Simulation summary

DFT-r2SCAN predicts that P in an interstitial position in hexagonal Ti2AlC (P6_3/mmc, hexagonal) (P at its preferred site, with 3 Al and 6 Ti in its coordination shell) has a P vibrational energy ħω (lowest of three modes, frozen host lattice) of 25 meV, an energy quantum of the second-highest of the three localised phosphorus vibrations with the host held fixed of 42 meV and a ħω_max of the three P modes (fixed host) of 42 meV. DFT-r2SCAN predicts that interstitial P in Ta (Im-3m) (most stable site, P next to 6 Ta) has a P vibrational energy ħω (lowest of three modes, frozen host lattice) of 48 meV, an energy quantum of the second-highest of the three localised phosphorus vibrations with the host held fixed of 48 meV and a ħω_max of the three P modes (fixed host) of 70 meV. DFT-r2SCAN predicts that P in an interstitial position in cubic palladium (Pd) (Fm-3m, cubic) (energetically preferred site, P with 6 neighboring Pd) (remark: run without spin, though r2SCAN would give the crystal moments) has a P vibrational energy ħω (lowest of three modes, frozen host lattice) of 53 meV, an energy quantum of the second-highest of the three localised phosphorus vibrations with the host held fixed of 53 meV and a ħω_max of the three P modes (fixed host) of 53 meV.